{"compound": "clean (0001) surface of ruthenium", "system": "O atom (in CH3O2S; bonded to S, and to Ru of the surface; one of 2 alike) of reacted MeSO3H (split into CH3O2S (on Ru) and OH (on Ru)), θ = 0.99 nm⁻²", "method": "PBEsol ΔSCF on r2SCAN+rVV10 geometries", "remark": "not checked against measurements; other products may be lower", "core-level O 1s binding-energy shift (relative to O bonded to S in gaseous MeSO3H, after adding the adsorbate-free surface's work function) [eV]": -2.34}
{"compound": "alpha-Ge", "system": "S_Ge-O_i complex, at the measured lattice, charge 0, atom: O with 2 Ge at 1.77 to 1.81 Å, part of the defect", "method": "PBEsol ΔSCF on r2SCAN geometries", "remark": "such values missed their lab check; one k-point can split like atoms by about 0.3 eV", "O 1s binding energy minus that of interstitial oxygen in charge state 0 [eV]": 0.26}
{"compound": "amorphous In2O3", "system": "O atom (of a hydroxyl; neighbours In at 2.14 Å (which has 5 O), In at 2.25 Å (6 O); H at 0.989 Å; 0.99 Å from the defect) at interstitial H (charge +1; as a hydroxyl; nearest metals In at 2.7 Å, In at 2.7 Å, In at 2.8 Å, In at 3.1 Å and In at 3.3 Å)", "method": "LAK ΔSCF on r2SCAN geometries", "remark": "a learned potential made the glass; includes a lasting rearrangement of the glass; without the cell's charged background, about 0.2 eV higher per unit of positive charge", "ΔEB(O 1s) with respect to the pristine-film O average [eV]": 1.38}
{"compound": "amorphous indium gallium zinc oxide with an atomic ratio of In:Ga:Zn = 1:1:2", "system": "O atom (neighbours Zn at 2.02 Å (which has 4 O), In at 2.15 Å (5 O), In at 2.15 Å (6 O), In at 2.17 Å (5 O)), pristine, quenched model 2", "method": "HSE06 ΔSCF on r2SCAN geometries", "remark": "not checked against measurements; a learned potential made the glass", "ΔEB(O 1s) with respect to the pristine-film O average [eV]": 0.22}
{"compound": "low-density amorphous InGaZnO4 (5.53 g/cm³)", "system": "O atom (neighbours In at 2.15 Å (which has 6 O), In at 2.18 Å (5 O), In at 2.21 Å (5 O), In at 2.26 Å (5 O), Zn at 2.47 Å (4 O); 2.55 Å from the defect) at interstitial H (charge -1; as H on metal; nearest metals Zn at 1.7 Å, In at 1.9 Å, Zn at 2.9 Å, In at 2.9 Å and In at 3.4 Å)", "method": "HSE06 ΔSCF on r2SCAN geometries", "remark": "not checked against measurements; a learned potential made the glass; usually not the lowest form at this charge; without the cell's charged background, about 0.2 eV higher per unit of positive charge", "ΔEB(O 1s) with respect to the pristine-film O average [eV]": -1.09}
{"compound": "TiN(001)/amorphous HfO2/TiN(001) with an excess of 5.2 O atoms nm⁻²", "system": "O atom (bonded to 1 Al at 1.76 Å and 2 Hf at 2.03 to 2.08 Å; bonded to the added Al; 4.0 Å into the amorphous HfO2 from the electrode's outer plane) at Al on Hf's site (3.1 Å into the amorphous HfO2 from the electrode's outer plane) in a stack", "method": "r2SCAN ΔSCF", "remark": "atoms' shifts narrowly missed their lab check; one small model of the interface; the stack has a lower, rebuilt form; includes a wider rearrangement of the stack; the shift's zero is unsure by a few tenths of an eV", "O 1s CLS vs. the mean BE 3–5.5 Å from the metal in defect-free a-HfO2 [eV]": -0.38}
{"compound": "a-In-Ga-O (cation ratio In:Ga = 3:1)", "system": "O atom (neighbours Ga at 1.83 Å (which has 4 O), In at 2.09 Å (5 O), In at 2.15 Å (5 O); 3.02 Å from the defect) at an O vacancy (charge 0; the missing O was bonded to 3 In and 1 Ga; nearest metals Ga at 1.5 Å, In at 1.8 Å, In at 2.4 Å, In at 3.3 Å and Ga at 3.3 Å)", "method": "LAK ΔSCF on r2SCAN geometries", "remark": "not checked against measurements; a learned potential made the glass", "ΔEB(O 1s) with respect to the pristine-film O average [eV]": -0.26}
{"compound": "O-enriched TiN(001)/monoclinic ZrO2(010)/TiN(001) heterostructure (O excess of 5.5 nm⁻²)", "system": "O atom (bonded to 1 Al at 1.85 Å and 3 Zr at 2.27 to 2.29 Å; bonded to the added Al; 4.4 Å into the monoclinic ZrO2(010) from the electrode's outer plane) at Al on Zr's site (3.4 Å into the monoclinic ZrO2(010) from the electrode's outer plane) in a stack", "method": "PBEsol ΔSCF on r2SCAN geometries", "remark": "atoms' shifts narrowly missed their lab check; one small model of the interface; includes a wider rearrangement of the stack; atoms move off their sites; the shift's zero is unsure by a few tenths of an eV", "O 1s CLS vs. the average BE 3–5.5 Å from the metal in defect-free m-ZrO2(010) [eV]": 0.40, "initial-state component of the O 1s CLS vs. the mean line in pristine m-ZrO2(010) at 3–5.5 Å from the metal [eV]": 0.12, "final-state part of the O 1s CLS vs. the mean line in pristine m-ZrO2(010) at 3–5.5 Å from the metal [eV]": 0.28}
{"compound": "amorphous Al2O3 on amorphous InGaZn4O7", "system": "O atom (bonded to 3 Al at 1.77 to 1.94 Å; 4.7 Å from the defect's centre; 3.6 Å into the amorphous Al2O3 from the interface) at an O vacancy with added 2 H (charge +4; 0.1 Å into the amorphous InGaZn4O7 from the interface) in a stack", "method": "PBEsol ΔSCF on HSE06 geometries", "remark": "atoms' shifts narrowly missed their lab check; one small model of the interface; includes a wider rearrangement of the stack; the passivant doesn't stay bonded at the defect", "O 1s CLS vs. the same atom with the defect absent [eV]": 1.65, "initial-state O 1s binding energy shift relative to the same atom in the defect-free structure [eV]": 1.77, "final-state contribution to the O 1s core-level shift relative to the same atom without the defect [eV]": -0.12}
{"compound": "SiO2/Si(001) stack compressed biaxially by 1.5%", "system": "O atom (bonded to 2 Si at 1.63 to 1.65 Å with an angle of 132°; 3.3 Å from the defect's centre; 1.8 Å into the amorphous SiO2 from the interface) at an O vacancy (charge 0; 0.4 Å into the Si from the interface) in a stack", "method": "PBEsol ΔSCF on HSE06 geometries", "remark": "atoms' shifts narrowly missed their lab check; one small model of the interface", "O 1s CLS vs. the same atom with the defect absent [eV]": 0.03, "initial-state O 1s binding energy shift relative to the same atom in the defect-free structure [eV]": 0.07, "final-state contribution to the O 1s core-level shift relative to the same atom without the defect [eV]": -0.04}
{"compound": "Al2O3 on (001) germanium", "system": "O atom (bonded to 2 Ge at 1.81 to 1.84 Å and 1 Al at 2.07 Å; at the interface) in a stack", "method": "r2SCAN ΔSCF on HSE06 geometries", "remark": "atoms' shifts narrowly missed their lab check; one small model of the interface", "EB − ⟨EB⟩ for O 1s (average taken inside the amorphous Al2O3) [eV]": -0.03}
{"compound": "monoclinic O2Zr", "system": "Cl_O-H_i complex, charge +2, on the O site with 3 Zr at 2.05 to 2.16 Å, atom: O with 1 H at 0.98 Å, 3 Zr at 2.25 to 2.28 Å, 2 O at 2.57 to 2.72 Å and 1 Cl at 2.64 Å, 1.0 Å from the defect", "method": "PBEsol ΔSCF on r2SCAN geometries", "remark": "such values missed their lab check", "ΔEB(O 1s) relative to the same site in the perfect lattice [eV]": 2.17, "ΔEB(O 1s) relative to the perfect-crystal O site average [eV]": 1.95}
{"compound": "monoclinic-phase (001) HfO2 on top of a-SiO2", "system": "O atom (bonded to 4 Hf at 2.11 to 2.52 Å; 2.5 Å from the defect's centre; 2.6 Å into the monoclinic HfO2 from the interface) at an O vacancy (charge 0; 1.5 Å into the monoclinic HfO2 from the interface) in a stack", "method": "r2SCAN ΔSCF on HSE06 geometries", "remark": "atoms' shifts narrowly missed their lab check; one small model of the interface", "ΔEB(O 1s) relative to the average inside defect-free monoclinic HfO2 [eV]": 0.29}
{"compound": "non-crystalline SiO2 carrying 4.1 Si-CH3 terminations per nm² of surface", "system": "O atom (in CH2O2; bonded to C, and to Si of the surface) of reacted HCOOH (turned into C2H5O2 (with CH3 from the slab, on Si)), θ = 0.69 nm⁻²", "method": "HSE06 ΔSCF on r2SCAN+rVV10 geometries", "remark": "not checked against measurements; one small patch, and a learned potential made the glass; other products may be lower", "O 1s binding energy shift relative to O bonded to C in gas-phase HCOOH [eV]": -1.48}
{"compound": "amorphous indium gallium zinc oxide with an atomic ratio of In:Ga:Zn = 2:1:2", "system": "O atom (neighbours Zn at 1.93 Å (which has 4 O), Zn at 1.98 Å (4 O), Zn at 2.00 Å (4 O), In at 2.11 Å (5 O); 2.29 Å from the defect) at an O vacancy (charge +2; the missing O was bonded to 1 Ga and 3 Zn; nearest metals Ga at 1.8 Å, Zn at 2.0 Å, Zn at 2.2 Å, Zn at 2.7 Å and In at 3.6 Å)", "method": "LAK ΔSCF on r2SCAN geometries", "remark": "not checked against measurements; a learned potential made the glass; without the cell's charged background, about 0.2 eV higher per unit of positive charge", "ΔEB(O 1s) with respect to the pristine-film O average [eV]": 0.33}
{"compound": "corundum (Al2O3)", "system": "Cd_Al defect, charge -1, atom: O with 3 Al at 1.81 to 1.93 Å and 1 Cd at 2.32 Å, 2.3 Å from the defect", "method": "PBEsol ΔSCF on r2SCAN geometries", "remark": "such values missed their lab check", "O 1s core-level binding energy shift from the defect-free crystal [eV]": -1.04}
{"compound": "amorphous SiO2 on amorphous InGaZnO4", "system": "O atom (bonded to 1 H at 1.01 Å, 1 Ga at 1.90 Å and 1 In at 2.17 Å; bonded to the added H; 6.8 Å into the amorphous InGaZnO4 from the interface) at an O vacancy with added H (charge +3; 6.3 Å into the amorphous InGaZnO4 from the interface) in a stack", "method": "HSE06 ΔSCF", "remark": "atoms' shifts narrowly missed their lab check; one small model of the interface; includes a wider rearrangement of the stack; atoms move off their sites; the passivant doesn't stay bonded at the defect", "ΔEB(O 1s) referenced to the average line position inside the a-InGaZnO4 layer without the defect [eV]": 2.05}
{"compound": "p(2×1)-O/Mo(110) (0.5 ML, threefold hollow)", "system": "O atom (bonded to C, and to 2 Mo of the surface) of intact adsorbed butanal, θ = 0.89 nm⁻²", "method": "RPBE ΔSCF on r2SCAN+rVV10 geometries", "remark": "not checked against measurements", "core-level O 1s binding-energy shift (relative to O bonded to C in gaseous butanal, after adding the adsorbate-free surface's work function) [eV]": -2.06}
{"compound": "amorphous indium gallium zinc oxide with an atomic ratio of In:Ga:Zn = 1:2:1", "system": "O atom (of a hydroxyl; neighbours Zn at 2.03 Å (which has 4 O), Zn at 2.05 Å (4 O), Zn at 2.17 Å (3 O); H at 0.966 Å; 0.97 Å from the defect) at an O vacancy holding two H (charge +2; as one H on metal and a hydroxyl; the missing O was bonded to 1 In, 2 Ga and 1 Zn; nearest metals Zn at 1.8 Å, In at 2.0 Å, Ga at 2.4 Å, Ga at 2.8 Å and Ga at 3.2 Å)", "method": "r2SCAN ΔSCF", "remark": "a learned potential made the glass; includes a lasting rearrangement of the glass; without the cell's charged background, about 0.2 eV higher per unit of positive charge", "ΔEB(O 1s) with respect to the pristine-film O average [eV]": 2.08}
{"compound": "wurtzite ZnO", "space_group": "P63mc", "system": "Sn on Zn's site next to Sn on Zn's site, charge +2, atom: O with 1 Sn at 2.02 Å and 3 Zn at 2.06 to 2.07 Å, 2.0 Å from the defect", "method": "r2SCAN ΔSCF", "remark": "such values missed their lab check", "O 1s core-level binding energy shift from the defect-free crystal [eV]": 1.39, "initial-state O 1s binding-energy shift with respect to the pristine crystal [eV]": 1.58, "core-hole screening component of the oxygen 1s XPS chemical shift vs. the defect-free crystal [eV]": -0.19}
{"compound": "a-In-Ga-O (cation ratio In:Ga = 1:5)", "system": "O atom (neighbours Ga at 1.98 Å (which has 4 O), Ga at 2.09 Å (4 O), In at 2.14 Å (6 O), In at 2.28 Å (5 O); 2.52 Å from the defect) at an O vacancy holding two H (charge 0; as two H on metals; the missing O was bonded to 1 In and 3 Ga; nearest metals Ga at 2.1 Å, Ga at 2.1 Å, In at 2.3 Å, Ga at 2.8 Å and In at 3.5 Å)", "method": "LAK ΔSCF on r2SCAN geometries", "remark": "not checked against measurements; a learned potential made the glass", "ΔEB(O 1s) with respect to the pristine-film O average [eV]": -0.60}
{"compound": "wurtzite BeO", "system": "V_O-V_O complex, charge +2, atom: O with 5 Be at 1.65 to 2.06 Å, 2.6 Å from the defect", "method": "r2SCAN ΔSCF", "remark": "such values missed their lab check", "O 1s core-level binding energy shift from the defect-free crystal [eV]": 1.19, "initial-state O 1s binding-energy shift with respect to the pristine crystal [eV]": 1.55, "core-hole screening component of the oxygen 1s XPS chemical shift vs. the defect-free crystal [eV]": -0.36}
{"compound": "amorphous La2O3 on amorphous SiO2", "system": "O atom (bonded to 4 La at 2.31 to 2.96 Å; 5.3 Å into the amorphous La2O3 from the interface) in a stack", "method": "HSE06 ΔSCF", "remark": "atoms' shifts narrowly missed their lab check; one small model of the interface", "EB − ⟨EB⟩ for O 1s (average taken inside the amorphous La2O3) [eV]": -0.16}
{"compound": "amorphous indium gallium zinc oxide with an atomic ratio of In:Ga:Zn = 3:1:2", "system": "O atom (neighbours Ga at 1.86 Å (which has 5 O), Zn at 1.94 Å (4 O), Ga at 2.00 Å (5 O), Zn at 2.08 Å (4 O)), pristine, quenched model 2", "method": "HSE06 ΔSCF on r2SCAN geometries", "remark": "not checked against measurements; a learned potential made the glass", "ΔEB(O 1s) with respect to the pristine-film O average [eV]": 0.66}